Calculated properties

β-cristobalite SiO2 (I-42d, No. 122), Si-site Fe, substitution level 1/8
functional: DD-r²SCANH
remark: doubtful
calculated largest energy gap near the Fermi level: 4.232 eV
observed: undoped SiO2 (phase not stated): band gap 9.0 eV (indirect)

BiSb3Se4Te2 (Cm), sheet, 2 layers
functional: rVV10
IP: 5.5 eV

MgNbCo2, thin (110)-oriented layer, thickness: approx. 11 Å
functional: HSEsol
magnetic moment per atom: 0.4 μB/atom

AsP3 (Pm, No. 6), atomically thin sheet, 2-layer
functional: r²SCAN
calculated bandgap: 1.4 eV

Ga2AlAs3 (C2221, No. 20)
functional: r²SCAN
lattice parameter a: 5.674 Å
lattice parameter b: 16.99 Å
c-axis length: 5.676 Å

Cs2TeCl4Br2 (I4/mmm, No. 139)
functional: GGA-PBEsol
formation energy from the elements: -1.4 eV/atom

edgarite (Nb3FeS6) (P6322), In substituting for Fe, 1 in 4
functional: GGA-PBEsol
electronic DOS in a window of about ±0.4 eV centered on the Fermi energy: 0.355 states/eV per atom
DOS spin polarization near EF: 3.04 %
total magnetization of the cell: 1.296 Bohr magnetons
largest atomic spin magnetic moment: 0.591 Bohr magnetons

Zr4N5(100) slab (I4/m, No. 87), 10.8 Å slab
functional: GGA-PBEsol
work function: 2.5 eV

V3PdCu(110) slab (I4mm, No. 107), 8.5 Å slab
functional: r²SCAN+SOC
calculated bandgap: 0.0 eV

Cd4SeTe3 (P-4m2, No. 115), neutral Te vacancy (site 2 of 2), periodic cell with 32 atoms
functional: HSE
calculated largest energy gap near the Fermi level: 1.495 eV
calculated energy gap between occupied and unoccupied states: 1.495 eV

Ti4WCo3(110) slab (P4/mmm, No. 123), 6.4 Å slab
functional: BEEF-vdW
work function: 4.5 eV

Y6C2PS3 (C2/m, No. 12)
functional: GGA-PBEsol
electronic DOS in a window of about ±0.4 eV centered on the Fermi energy: 0.165 states/eV per atom
G_VRH: 74.26 GPa
Young's modulus E in the Hill approximation: 180.3 GPa
ν (Hill average): 0.214
polycrystalline longitudinal elastic wave velocity vl: 6.458 km/s
polycrystalline shear wave velocity: 3.895 km/s

PtCu2Al2(11-20) slab (P3m1, No. 156), 6.1 Å slab
functional: MACE-MPA-0 (machine-learned potential)
surface energy γ: 1.2 J m⁻²

Mg2CdSe3 (C2/m, No. 12)
functional: MACE-MPA-0 (machine-learned potential)
remark: doubtful: a label or description may not fit the structure that was computed
formation energy referenced to the P3121 phases of CdSe and MgSe: 29.68 meV atom⁻¹

Sc2Se3 (R-3m, No. 166), atomically thin sheet, 3-layer
functional: HSE06+D3
E_vac − E_CBM: 4.7 eV

BaH2At (Cm), Se substituting for At (22-fold site), 1 in 8
functional: GGA-PBEsol
mean dopant-site bond length (CN = 22): 3.765 Å
change in average atomic volume: -5.463 %

BiTe2Br4 (P-1, No. 2), Te-site I (site 2 of 2), substitution level 1/8
functional: rVV10
calculated largest energy gap near the Fermi level: 0.440 eV
calculated energy gap between occupied and unoccupied states: 0.114 eV

La6NbO12(11-20) slab (R-3, No. 148), 10.2 Å slab
functional: GGA-PBEsol
electronic DOS in a window of about ±0.2 eV centered on the Fermi energy: 0.850 states/eV per atom

Ni2Si (Pmmn, No. 59)
functional: SOGGA11
electronic DOS in a window of about ±0.4 eV centered on the Fermi energy: 0.471 states/eV per atom

CsMgKTe2 (C2/m, No. 12)
functional: r²SCAN
average distance from K to its 3 nearest neighbors: 3.372 Å

TiRuPtAl (P4mm), Zr substituting for Ti, 1 in 8
functional: rev-vdW-DF2
electronic DOS in a window of about ±0.4 eV centered on the Fermi energy: 0.593 states/eV per atom

H4MnO2Cl2 (C2/m, No. 12)
functional: rev-vdW-DF2
remark: not the ground state
formation energy from the elements: -1.1 eV/atom
observed: formation enthalpy -261 kcal/mol (298 K)

Chevrel-phase YMo6S8 (R-3, No. 148), neutral native Y interstitial, periodic cell with 30 atoms
functional: r²SCAN
remark: doubtful: the average over energy may be far from the value at the Fermi level itself, and can even change the other way
electronic DOS in a window of about ±0.4 eV centered on the Fermi energy: 0.185 states/eV per atom

Y4SeS2(11-20) slab (R-3m, No. 166), 5.8 Å slab
functional: PET-OMAD-S (machine-learned potential)
surface energy γ: 1.1 J m⁻²